First-principles data

Compound & Symmetry & Method & Remark & ΔH_mix relative to LuZrAu4 (C2/m) and LuZrPt4 (C2/m) [meV atom⁻¹] \\
\hline
LuZrPt3Au & Cm & GGA-PBE & doubtful: the cell and its end members may not have kept one structure & -51.83 \\